DFT results

low-temperature monoclinic barium bismuthate [P2<sub>1</sub>/c] by GGA-PBEsol → ΔH<sub>f</sub> -1.94 eV per atom
Sc<sub>2</sub>InGaO<sub>6</sub> [R3], 62% unlike-species pairs, R3 ordering by MACE-MPA-0 (machine-learned potential) → ΔH<sub>f</sub> -2.73 eV per atom
Pt<sub>5</sub>InAs [P4/mmm] by GGA-PBE → ΔH<sub>f</sub> -0.33 eV per atom
MnFeAl<sub>2</sub> [P4/mmm] by GGA-PBEsol → ΔH<sub>f</sub> -0.29 eV per atom